La4CuIn (C2/c)
functional: r2SCAN
L* value: 85
a* value: -1
CIELAB b* (+ yellow, − blue): 2
CIE 1976 a,b chroma: 3

BaSn2Sb2 (R-3m)
functional: r2SCAN+rVV10
elastic modulus c$_{11}$: 81.7 GPa
elastic modulus c$_{12}$: 19.5 GPa
elastic modulus c$_{13}$: 24.8 GPa
elastic modulus c$_{33}$: 52.9 GPa
elastic modulus c$_{44}$: 36.0 GPa
elastic modulus c$_{14}$: -16.3 GPa

LaAgAuSn (F$\bar{4}$3m)
functional: r2SCAN
real permittivity ε′ at 633 nm: -9.9
imaginary dielectric function ε$_2$(633 nm): 9.7

K$_3$NiO$_2$ (P4$_2$/mnm)
functional: HSE06
theoretical bandgap: 2.7 eV

SiSCl (P$\bar{1}$)
functional: r2SCAN+rVV10
atomic volume: 26 A^3/atom

CaMgIn (P63/mmc)
functional: r2SCAN
atomic volume: 27 A^3/atom

Ba$_8$Pd$_3$Pt (R$\bar{3}$m)
functional: r2SCAN+rVV10
elastic modulus c$_{11}$: 31.7 GPa
elastic modulus c$_{12}$: 11.9 GPa
elastic modulus c$_{13}$: 8.9 GPa
elastic modulus c$_{33}$: 15.3 GPa
elastic modulus c$_{44}$: 4.6 GPa
elastic modulus c$_{14}$: 1.6 GPa

Ag$_2$ScZr$_2$S$_6$ (P$\bar{3}$1m)
functional: r2SCAN
average Ag Bader charge: 0.51 e
average Sc Bader charge: 1.81 e
average Zr Bader charge: 2.08 e
average S Bader charge: -1.16 e

SrCa$_8$Bi$_6$ (R$\bar{3}$)
functional: r2SCAN+rVV10
in-plane (ab) hole effective mass: 1.6 m_e
c-axis hole effective mass: 0.16 m_e

LaTiSn$_3$ (P6$_3$/mmc)
functional: r2SCAN
unscreened Drude plasma energy: 2.39 eV
lowest-energy plasmon: 13.83 eV
solar absorptance of an opaque sample: 44 %
T$_{lum}$ (film thickness 10 nm): 16 %
bandwidth of hyperbolic dispersion: 0.00 eV
mean ε2 over 800–2500 nm (interband only, no Drude term): 32

Nb$_2$InB (P6$_3$/mmc)
functional: r2SCAN
C$_{abs}$/V of a small sphere in water (400–700 nm): 9.5 μm²/μm³
C$_{abs}$/V of a small sphere in water (700–1350 nm): 5.1 μm²/μm³

Cr$_4$GeSiC$_2$ (P$\bar{6}$m2)
functional: r2SCAN
EFG tensor eigenvalue V$_{zz}$ for C: 0.30 ×10²¹ V/m²
quadrupole asymmetry parameter for carbon: 0.00

Tl3PdF6 (I4/m)
functional: r2SCAN shifted to the HSE06 gap
long-wavelength index of refraction: 2.05
electronic contribution to the dielectric constant: 4.19
real part of the complex refractive index at 589 nm: 2.35
long-wavelength birefringence: 0.123
birefringence Δn at 589 nm: 0.239
direct absorption edge (α = 1 μm⁻¹): 2.11 eV

Sr$_2$GeS$_8$O$_{28}$ (P2$_1$/c)
functional: r2SCAN
4s-projected electron count per Ge site in the occupied bands: 0.6
mean energy of the filled germanium 4s states measured from the valence band edge: -11.02 eV
4p-projected electron count per Ge site in the occupied bands: 1.1
mean energy of the filled germanium 4p states measured from the valence band edge: -8.15 eV
3p-projected electron count per S site in the occupied bands: 1.3
mean energy of the filled sulfur 3p states measured from the valence band edge: -6.70 eV

Y$_6$GeBi$_2$Te$_3$ (C2/m)
functional: r2SCAN+rVV10
EFG tensor eigenvalue V$_{zz}$ for Ge: -1.32 ×10²¹ V/m²
quadrupole asymmetry parameter for germanium: 0.95
magnitude of the Ge quadrupole coupling constant: 6.26 MHz
max. NQR freq. (Ge): 0.963 MHz
EFG tensor eigenvalue V$_{zz}$ for Bi: 3.72 ×10²¹ V/m²
quadrupole asymmetry parameter for bismuth: 0.53

K$_2$Pt(IO$_3$)$_6$ (R$\bar{3}$)
functional: HSE06
theoretical bandgap: 4.1 eV

Rb3PrTb2Se6 (C2/m)
functional: r2SCAN+rVV10 shifted to the HSE06 gap
refractive index along c* at a wavelength of 589 nm: 2.31
refractive index along the b axis at 589 nm: 2.47
refractive index n along [100] at λ = 589 nm: 2.47

RbPmF$_4$ (Pnma)
functional: HSE06
remark: 4f levels left out
theoretical direct gap E$_g$^dir: 9.27 eV

TaV2Mo (P4/mmm)
functional: r2SCAN
abs(m$_{spin}$) on V (SOC): 0.41 Bohr magnetons

V$_2$Ir$_3$Zn (P4/mmm)
functional: r2SCAN
K$_0$: 255 GPa

SrFeIrO5 (P-1)
functional: r2SCAN+U shifted to the HSE06 gap
n (λ = 589 nm, E at 38° to c): 3.11
refractive index n at 52° from [100] (λ = 589 nm): 2.75
refractive index n at 41° from [100] (λ = 589 nm): 3.18

VCoPt$_{14}$ (P4/mmm)
functional: r2SCAN
nearest-neighbour V–Pt distance: 2.71 angstrom
nearest-neighbour Co–Pt distance: 2.72 angstrom
shortest Pt–Pt distance: 2.72 angstrom

FrRuF$_6$ (R$\bar{3}$m)
functional: r2SCAN
EFG tensor eigenvalue V$_{zz}$ for Fr: 6.33 ×10²¹ V/m²
quadrupole asymmetry parameter for francium: 0.00
EFG tensor eigenvalue V$_{zz}$ for Ru: -0.55 ×10²¹ V/m²
quadrupole asymmetry parameter for ruthenium: 0.00
magnitude of the Ru quadrupole coupling constant: 6.11 MHz
max. NQR freq. (Ru): 1.83 MHz

Cu$_4$GeS$_4$ (P2$_1$/c)
functional: HSE06
theoretical direct gap E$_g$^dir: 1.38 eV
theoretical fundamental gap including spin–orbit effects: 1.37 eV